First-principles data

transition-state theory on optB88-vdW//r²SCAN+rVV10 (no better than guessing on published processes) predicts that the initial uptake of bis(cyclopentadienyl)ruthenium with no inhibitor on clean Ru(0001) vs. amorphous TiO2 with 4.1 OH/nm² (precursor pressure at the surface 10 Pa) (remark: r2SCAN+rVV10 missed its lab check on sticking probabilities; first steps on ideal surfaces, not a film's selectivity; one patch of a glass that a learned potential made; the limits are for a further step that takes 1 s or no time; this approach missed its lab check on selectivity; uptake on Ru(0001) may be too high) has a log10 uptake-rate ratio, Ru(0001) over TiO2, at 150 °C (lower bound) of 0.0 and an upper limit of log10 of the uptake rate on Ru(0001) over that on TiO2 at 150 °C of 9.2.